First-principles data

* Ti₄SnBiN₂ (P6̄m2), iron dopant on a bismuth site (Fe_Bi), 1 out of 4: PBEsol density of electronic states g(E) within roughly 0.4 eV on either side of the Fermi level 0.662 states/eV per atom, spin polarization near the Fermi level -3.84 %, maximum local spin moment 2.542 μB
* Pb₂CdSn₃S₆ (P1̄), neutral native tin interstitial (Snᵢ), 36 atoms per supercell, pure elements as reference: PBEsol E_f 2.50 eV
* MgHg₂ZnTe₄ (P3m1), gold dopant on a zinc site (Au_Zn), 1 out of 4: r2SCAN energy of substitution 1.37 eV
* Sr₂Au (I4/mcm), neutral strontium-on-gold antisite defect (Sr_Au), simulation box of 24 atoms: r2SCAN+D4 density of electronic states g(E) within roughly 0.4 eV on either side of the Fermi level 0.796 states/eV per atom